We ran PBEsol on a (010)-oriented Cu3Sn surface in Pmma, no. 51 and found that its E_vac − E_F is 4.31 eV. When a (111)-oriented Th4AuBi2As surface in P4/mmm, no. 123 is calculated with r²SCAN+rVV10, the E_vac − E_F is 3.65 eV. When a (01-12)-oriented YFe3 surface in R-3m, no. 166 is calculated with r²SCAN, the E_vac − E_F is 3.38 eV. We ran PBEsol on a (11-20)-oriented AlTiMo3N6 surface in P6_322, no. 182 and found that its E_vac − E_F is 4.12 eV. When a (001)-oriented Mo3Fe10Al20Si6 surface in I4/mmm, no. 139 is calculated with r²SCAN, the E_vac − E_F is 3.42 eV. We ran r²SCAN on a (210)-oriented orthorhombic TiNiSi surface (without spin polarization) and found that its E_vac − E_F is 4.61 eV. We ran r²SCAN on a (20-21)-oriented TiV2Pd9 surface in P-3m1, no. 164 and found that its E_vac − E_F is 4.72 eV. We ran r²SCAN on a (111)-oriented Co2CuGa4 surface in P4/mmm, no. 123 and found that its E_vac − E_F is 4.39 eV. We ran r²SCAN on the (100) surface of SrFe5P3 in Cmcm and found that its E_vac − E_F is 3.84 eV. We ran r²SCAN on a (105)-oriented Co5Al4Si surface in P4/mmm, no. 123 and found that its E_vac − E_F is 4.86 eV. When the (114) surface of TaMn3Pd12 in P4/mmm is calculated with r²SCAN, the E_vac − E_F is 4.76 eV. When the (112) surface of LuVRu4Sn2 in P4/mmm is calculated with r²SCAN, the E_vac − E_F is 4.17 eV. We ran r²SCAN on a (013)-oriented Mn2Cu surface in Immm, no. 71 and found that its E_vac − E_F is 4.54 eV. When a (100)-oriented HfFe2Si2 surface in Pbcm, no. 57 is calculated with r²SCAN, the E_vac − E_F is 5.17 eV. When a (11-22)-oriented Hf2TeSe surface in P-6m2, no. 187 is calculated with r²SCAN, the E_vac − E_F is 3.34 eV. We ran r²SCAN on a (001)-oriented Nb4V12SiB9 surface in P4/mcc, no. 124 and found that its E_vac − E_F is 4.72 eV. We ran r²SCAN on a (111)-oriented CeMnFeB6 surface in Pbam, no. 55 and found that its E_vac − E_F is 3.62 eV. We ran r²SCAN+rVV10 on a (211)-oriented NbFe2 surface in Fd-3m, no. 227 and found that its E_vac − E_F is 4.21 eV. We ran r²SCAN on a (301)-oriented CeSiC2 surface in I-42d, no. 122 and found that its E_vac − E_F is 2.92 eV. When the (10-3) surface of Mn2Fe5 in P-1 is calculated with r²SCAN, the E_vac − E_F is 4.42 eV. We ran r²SCAN on a (130)-oriented Ti4ON4 surface in I4/m, no. 87 and found that its E_vac − E_F is 3.27 eV. We ran r²SCAN on a (111)-oriented Mn2C surface in Pnnm, no. 58 and found that its E_vac − E_F is 4.31 eV. When a (0001)-oriented Zr2Os3Zn surface in P6_3/mmc, no. 194 is calculated with r²SCAN, the E_vac − E_F is 3.66 eV. We ran r²SCAN on a (20-21)-oriented ZrN surface in P6_3/mmc, no. 194 and found that its E_vac − E_F is 3.75 eV. Measurements on ZrN (Fm-3m) find a work function of 3.9 eV.